DFT results

HISS run on Zn on Hf's site near the interface of amorphous HfO2 on amorphous InGa3Zn2O8, 1.7 Å into the amorphous HfO2 from interface 1, at a site bonded to 6 O (remark: one site in one model; a metastable level in HSE06; not converged with the cell's size; the same calculation in HSE06 missed its lab check) finished: ε(-1/-2) − E_VBM, a-InGa3Zn2O8 = 2.16 eV
DFT-r2SCAN run on C on O's site with added H near the interface of amorphous Al2O3 on amorphous InGa3Zn2O8, 1.8 Å into the amorphous InGa3Zn2O8 from interface 1 (remark: one site in one model; one charge is only metastable; the passivant doesn't stay bonded at the defect; includes a wider rearrangement of the stack; an unsure charge correction; its depth differs with its charge; the same calculation in HSE06 missed its lab check) finished: ε(+5/+4) − E_VBM, a-InGa3Zn2O8 = 3.27 eV, ε(+3/+2) − E_VBM, a-InGa3Zn2O8 = 2.87 eV